DFT results

1. ordered Ga₁.₅Al₀.₅O₃ (Cm), uniaxial [001] strain of +3%, laterally clamped: DFT (PBEsol) average nearest-neighbour interatomic distance 1.853 Å, shortest bond length from Ga to its first coordination sphere 1.835 Å, longest Ga bond length in the first coordination shell 2.119 Å